With PET-OMAD-S (machine-learned potential), we obtain for BaPbSe2 in P4/mmm (remark: doubtful: the cell and its end members may not have kept one structure) a ΔH_mix relative to BaSe (Fm-3m) and PbSe (Fm-3m) of 20.48 meV/atom.

Calculations on PbBa3Se4 in Pm-3m with PBE (remark: doubtful: the cell and its end members may not have kept one structure) yield a ΔH_mix relative to BaSe (Fm-3m) and PbSe (Fm-3m) of 16.39 meV/atom.